DFT results

monoclinic indium germanate was studied in r²SCAN+rVV10, where its energy separation to the next conduction band at the CBM equals 4.64 eV, its minimum VB1–VB2 splitting over states near the VBM equals 0.02 eV, its minimum eigenvalue of the hole effective-mass tensor equals 1.57 m0, its largest principal effective mass of holes equals 6.09 m0, its abs(Ev↑ − Ev↓) equals 0.00 eV and its splitting between the top two valence bands at the VBM equals 0.37 eV.